DFT results

According to MACE-MPA-0 (machine-learned potential), NbMoCo6 [P-6m2] (remark: without LO-TO splitting) has a highest-frequency Γ mode without LO–TO splitting of 258 cm⁻¹.
According to PBEsol, Cd3STe2 [I-4m2, No. 119] (remark: without LO-TO splitting) has a highest-frequency Γ mode without LO–TO splitting of 235 cm⁻¹.
According to PBEsol, TiCl2 [Fm-3m, No. 225] (remark: without LO-TO splitting) has a highest-frequency Γ mode without LO–TO splitting of 256 cm⁻¹.
According to PBEsol, alpha-Ti (under 3 GPa) (remark: without LO-TO splitting) has a highest-frequency Γ mode without LO–TO splitting of 208 cm⁻¹.
According to PET-OMAD-S (machine-learned potential), NbMo3 [Cmmm] (remark: without LO-TO splitting) has a highest-frequency Γ mode without LO–TO splitting of 251 cm⁻¹.
At the PET-OMAD-S (machine-learned potential) level, half-Heusler TaRuSb (in the ZrRuSb lattice) (remark: without LO-TO splitting) shows a highest-frequency Γ mode without LO–TO splitting of 185 cm⁻¹.
According to PBEsol, NaGe2 [P-3m1, No. 164] (in the SrGe2 lattice) (remark: without LO-TO splitting) has a highest-frequency Γ mode without LO–TO splitting of 235 cm⁻¹.
At the r2SCAN level, TaTi2C2N [P-3m1, No. 164] (remark: without LO-TO splitting) shows a highest-frequency Γ mode without LO–TO splitting of 661 cm⁻¹.